Calculated properties

compound; system; theory; remark; deformation energy of the sheet [eV]; net spin moment [μB]
Cl/1H-WSe₂ (one Cl atom, pristine free-standing monolayer); at the TS for diffusion through the layer; r²SCAN+rVV10; "bonds of the sheet break open; new bonds form within the sheet"; 6.67; 1